First-principles data

Formula; Symmetry; Case; Theory; Remark; Defect formation energy [eV]
PbLi2GeS4; #121; neutral lead vacancy, 32-atom supercell, elemental reference states; PBEsol; -; 3.5
Al2GaB3N6; #8; neutral boron vacancy (site 3 of 3), 36-atom supercell, elemental reference states; PET-OMat-S+D3(BJ) (machine-learned potential); -; 5.8
ordered Ga0.5Al1.5O3; #146; neutral aluminum vacancy (site 2 of 3), 40-atom supercell, elemental reference states; PET-OMat-S (machine-learned potential); -; 11.7
BeMg2S2Se; P3m1; neutral Se-on-S antisite (next to 3 Be and 1 Mg), 24-atom cell, from the pure elements; MACE-MPA-0 (machine-learned potential); -; 0.0
ZrCl3; #193; neutral zirconium vacancy, Cl-rich case, periodic cell with 24 atoms; LDA; -; -6.9
AlScYN3; #1; neutral nitrogen vacancy (next to 3 Al, 2 Sc and 1 Y), 24-atom supercell, elemental reference states; PET-OMat-S (machine-learned potential); -; 3.3
CuLi2O2; #71; neutral oxygen vacancy, 25-atom supercell, elemental reference states; r2SCAN+D4; doubtful: it includes the strain energy of another functional's geometry; 3.5
ordered Ge0.75Si0.25; #160; neutral antisite silicon on the germanium sublattice (next to 3 Ge and 1 Si), Ge-rich case, periodic cell with 28 atoms; PET-OMAD-S (machine-learned potential); -; 0.0